compound; symmetry; theory; remark; ΔE_mix vs. P-6 TaVN2 and P-6 NbVN2 [meV/atom]
Ta2NbV3N6; P-6, #174; DFT-PBE; doubtful: it includes the strain energy of another functional's geometry; -5.703